DFT results

compound & system & theory & remark & result \\
\hline
monoclinic (P21/c) ZrO2 with Y on 6.25% of the cation sites and compensating vacancies on 1.56% of the O sites & clamped to the polar phase's (111) plane at +3% biaxial strain, in its own lowest orientation, one quasi-random Zr30Y2O63 cell & HSE06 on r2SCAN+rVV10 geometries & not checked against measurements & theoretical band gap E$_{g}$ (counting any defect levels) 5.2 eV \\
rutile TiO2 with 2 Al for Ti and 1 O vacancy in 16 formula units & lowest arrangement found, (100) film at -2% biaxial strain, space group Cm & DFT (PBEsol) & not checked against measurements; the rutile cell can't hold a distortion that may lower it & theoretical band gap E$_{g}$ 2.0 eV \\
layered hexagonal phase of AlN with a boron cation fraction of 16.7%, constrained to stay flat & zero stress, one Al$_{40}$B$_{8}$N$_{48}$ special quasirandom structure (SQS) & r2SCAN+rVV10 & the same calculation in HSE06 missed its lab check & theoretical band gap E$_{g}$ (counting any defect levels) 3.7 eV \\
vacancy-compensated Gd-doped Hf$_{0.5}$Zr$_{0.5}$O$_{2}$ in the antipolar Pbca structure, 6.25% Gd on cation sites, 1.56% V_O on O sites & -3% biaxial strain relative to the polar phase's (111) plane, lowest-energy orientation for this phase, one Hf$_{15}$Zr$_{15}$Gd$_{2}$O$_{63}$ SQS cell & HSE06 on r2SCAN+rVV10 geometries & not checked against measurements; 4f levels left out & theoretical band gap E$_{g}$ (counting any defect levels) 4.8 eV \\
polar orthorhombic (Pca21) HfO2 with Al on 6.25% of the cation sites and compensating vacancies on 1.56% of the O sites & (111) film at -2% biaxial strain, one quasi-random Hf30Al2O63 cell & HSE06 on r2SCAN+rVV10 geometries & not checked against measurements; the polar phase is strongly distorted & theoretical band gap E$_{g}$ (counting any defect levels) 5.6 eV \\
polar orthorhombic (Pca21) ZrO2 with Sc on 6.25% of the cation sites and compensating vacancies on 1.56% of the O sites & (111) film at +3% biaxial strain, one quasi-random Zr30Sc2O63 cell, uniform polarization reversal with oxygen crossing the cation planes, through Pbcm & HSE06 on r2SCAN+rVV10 geometries & the polar phase is strongly distorted & theoretical band gap E$_{g}$ (at the transition state) 4.8 eV \\
perovskite-type BaTiO$_{3}$ & epitaxial (111) film at 0% misfit strain, monoclinic Cm & r2SCAN+rVV10 & not checked against measurements; functionals give different space groups & theoretical band gap E$_{g}$ 2.7 eV \\
180° domain wall on the (010) plane of Pca2_1 ZrO$_{2}$ & under -2% biaxial strain in the plane perpendicular to the polar axis, tetragonal pattern retained, polar layers displaced by ½ unit cell & r2SCAN+rVV10 & not checked against measurements & theoretical band gap E$_{g}$ (of a single domain, on the supercell's k-mesh) 4.4 eV; theoretical band gap E$_{g}$ (with the walls, on the supercell's k-mesh) 4.3 eV; ΔE$_{VBM}$ relative to a single domain 0.07 eV; conduction band minimum relative to that of a single domain 0.02 eV \\
wurtzite AlN with 83.3% Ga on the cation sublattice & zero stress, one Ga$_{40}$Al$_{8}$N$_{48}$ special quasirandom structure (SQS) & HSE06 hybrid DFT & this method missed its lab check & theoretical band gap E$_{g}$ (counting any defect levels) 3.6 eV \\
polar orthorhombic (Pca21) HfO2 with Ba on 3.12% of the cation sites and compensating vacancies on 1.56% of the O sites & (111) film at -3% biaxial strain, one quasi-random Hf31BaO63 cell & HSE06 on r2SCAN+rVV10 geometries & not checked against measurements & theoretical band gap E$_{g}$ (counting any defect levels) 5.5 eV \\
non-polar orthorhombic (Pbcn) HfO2 with Al on 12.5% of the cation sites, Ti on 6.25% of the cation sites and compensating vacancies on 3.12% of the O sites & stress-free, one quasi-random Hf26Al4Ti2O62 cell & HSE06 on r2SCAN+rVV10 geometries & not checked against measurements & theoretical band gap E$_{g}$ (counting any defect levels) 4.8 eV \\
rocksalt-structured Al$_{0.75}$Sc$_{0.25}$N with substitutional Y at a cation fraction of 4.17% & zero stress, one Al$_{34}$Sc$_{12}$Y$_{2}$N$_{48}$ special quasirandom structure (SQS) & HSE06 on r2SCAN+rVV10 geometries & this method missed its lab check & theoretical band gap E$_{g}$ (counting any defect levels) 2.6 eV \\
F-doped rutile TiO$_{2}$ with 4 F replacing O and 1 Ti vacancy per 8 formula units & most stable of the configurations tested, unstressed C2/m structure & DD-PBE0 on r2SCAN+rVV10 geometries & not checked against measurements & theoretical band gap E$_{g}$ 3.8 eV \\
antipolar orthorhombic (Pbca) ZrO2 with La on 12.5% of the cation sites, Ge on 6.25% of the cation sites and compensating vacancies on 3.12% of the O sites & stress-free, one quasi-random Zr26La4Ge2O62 cell & HSE06 on r2SCAN+rVV10 geometries & not checked against measurements; the antipolar phase is strongly distorted & theoretical band gap E$_{g}$ (counting any defect levels) 5.1 eV \\
polar orthorhombic (Pca21) Hf0.75Zr0.25O2 with Sr on 6.25% of the cation sites and compensating vacancies on 3.12% of the O sites & stress-free, one quasi-random Hf23Zr7Sr2O62 cell & HSE06 hybrid DFT & not checked against measurements & theoretical band gap E$_{g}$ (counting any defect levels) 5.1 eV \\
Ruddlesden-Popper Ba2TiO4 & (001) film at 0% biaxial strain, space group Fmm2 & DD-PBE0 on r2SCAN+rVV10 geometries & not checked against measurements & theoretical band gap E$_{g}$ 3.8 eV \\